ωB97X-D3(BJ) predicts that gaseous BOI (name: iodooxoboron) has a Hirshfeld charge on the B atom of 0.24 e, a Hirshfeld charge on the O atom of -0.35 e and a Hirshfeld charge on the I atom of 0.11 e. HISS predicts that an O vacancy with added 2 H near the interface of amorphous Al2O3 on amorphous InGaZn4O7 (0.4 Å into the amorphous Al2O3 from interface 2) (remark: one site in one model; not checked against measurements) has a binding energy (positive if bound) relative to 2 free H atoms (charge +1 before and after) of 4.06 eV.